r2SCAN meta-GGA predicts that intermetallic Hf2Au(110) surface (space group I4/mmm) (film thickness 11.3 Å) has a work function φ of 3.91 eV.